DFT results

With r2SCAN, we obtain for an iodine-on-tellurium substitution (ITe) in tetragonal SnCu$_2$MgTe$_4$ (space group P$\bar{4}$2m) (1 in 16) an a-axis lattice constant of 6.243 Å, a cell parameter along the c axis of 6.237 Å, a ⟨d⟩ from the doped site to its 4 NNs of 2.904 Å and a relative variation of the volume per atom of 1.381 %.
With r2SCAN, we obtain for tetragonal NiRb$_2$Br$_4$Cl$_2$ (space group I4/mmm) an a-axis lattice constant of 7.147 Å and a cell parameter along the c axis of 10.33 Å.
Calculations on a nitrogen-on-oxygen substitution (N$_{O}$) (site 2 of 3) in monoclinic V$_2$HfSrO$_8$ (space group C2/m) (1 in 32) with HSE06 yield an a-axis lattice constant of 8.998 Å, a unit cell dimension b of 5.703 Å, a cell parameter along the c axis of 7.299 Å, a ⟨d$_{NN}$⟩ at the dopant site of 1.727 Å and a relative variation of the volume per atom of 0.545 %.
Calculations on W substituting for Ta in Ta3Fe (space group Pm-3n) (1 in 24) with r2SCAN yield an a-axis lattice constant of 5.041 Å, a ⟨d⟩ from the doped site to its 14 NNs of 2.915 Å and a relative variation of the volume per atom of -0.374 %.